Calculated properties

Formula & Symmetry & Case & Theory & Remark & Oxygen-17 quadrupole coupling constant (QCC) [MHz] & Spin density integrated over the atom's Voronoi cell [electrons] \\
\hline
m-HfO$_{2}$ & - & Sc-Zr pair (Sc$_{\mathrm{Hf}}$–Zr$_{\mathrm{Hf}}$), charge +1, spin 1, about C1 symmetry, nucleus: O with 1 Sc at 2.16 Å and 2 Hf at 2.16 to 2.23 Å, with the most spin & r2SCAN on HSE06 geometries & - & -12.4 & 0.706 \\
HfO$_{4}$Zr & #7 & La-Ta pair (La$_{\mathrm{Zr}}$–Ta$_{\mathrm{Hf}}$), polar orthorhombic phase, Hf and Zr in alternate (001) planes, charge +1, spin 1/2, about C1 symmetry, nucleus: O with 1 O at 2.07 Å, 1 Hf at 2.08 Å, 1 Zr at 2.12 Å and 1 La at 2.32 Å, with the most spin & r2SCAN on HSE06 geometries & a lower, rearranged state exists & -8.10 & 0.491 \\